We ran HSE06 on r²SCAN geometries on a Ga atom (bonded to 4 O; 3.98 Å from the defect) at an O vacancy holding one H (charge -1; as H on metal; the missing O was bonded to 1 Ga and 3 Zn; nearest metals Zn at 1.4 Å, Zn at 1.9 Å, Zn at 2.0 Å, Ga at 2.3 Å and Zn at 3.3 Å) in Ga-Zn-O in the amorphous phase (Ga:Zn at. ratio 1:5) (remark: such values missed their lab check; a learned potential made the glass; it may ionize in a larger cell; metals trap two of the electrons, and in HSE06 such forms are almost never as stable as charge +1; the sign means little, as η is near 1) and found that its C_Q(⁷¹Ga) is 19.2 MHz.
We ran HSE06 on r²SCAN geometries on a Ga atom (bonded to 4 O; 3.27 Å from the defect) at an O vacancy holding one H (charge -1; as H on metal; the missing O was bonded to 2 Ga and 1 Zn; nearest metals Ga at 1.9 Å, Zn at 1.9 Å, Ga at 2.4 Å, Zn at 3.2 Å and Ga at 3.3 Å) in amorphous Ga-Zn oxide (Ga:Zn = 1:1) (remark: such values missed their lab check; a learned potential made the glass; metals trap two of the electrons, and in HSE06 such forms are almost never as stable as charge +1) and found that its C_Q(⁷¹Ga) is 14.0 MHz.